Calculated properties

CsCl-type AuEr
functional: optB86b-vdW
E_form: -0.92 eV atom⁻¹

α-Zn2BaAs2
functional: HSE06
E_form: -0.81 eV atom⁻¹

HgCr2Se4 (space group Fd-3m)
functional: r2SCANh
E_form: -0.77 eV atom⁻¹

α-KHF2 (space group I4/mcm)
functional: optB88-vdW
E_form: -2.41 eV atom⁻¹
measured: formation enthalpy -927.7 kJ/mol (298.15 K)

Zn2MoO7Te (space group P2_1)
functional: HSE06
E_form: -1.58 eV atom⁻¹

monoclinic GaTe (space group C2/m)
functional: OFR2
E_form: -0.38 eV atom⁻¹
measured: formation enthalpy -78 kJ/mol (298 K, calorimetry)

Sc2Cu2Sr3O5S2 (space group I4/mmm)
functional: LDA
E_form: -2.68 eV atom⁻¹

HfAg (space group P4/nmm)
functional: r2SCAN-L
E_form: -0.08 eV atom⁻¹